| compound | space group | case | functional | remark | result |
|---|---|---|---|---|---|
| ZrSe2Cl2 | - | sheet | DFT (PBEsol) | - | ionization energy 5.90 eV |
| Hf8NiGe3 | P422 | - | r2SCAN meta-GGA | - | formation enthalpy -0.59 eV atom⁻¹ |
| Al3 Cu12 Li1 | Im$\bar{3}$m | - | AM05 | doubtful: it includes the strain energy of another functional's geometry | formation enthalpy -0.14 eV atom⁻¹ |
| Ga1 Pt2 Sc2 | - | (100) thin film, approximately 8 Å thick, indexed in the ordered unit cell, with Al on the outermost Ga sites | HSE12s+SOC | - | electronic density of states near the Fermi level (within about 0.2 eV) 0.515 states/eV per atom |